DFT results

1. SrBe2F6 [P2]: r2SCAN meta-GGA E_form -3.73 eV/atom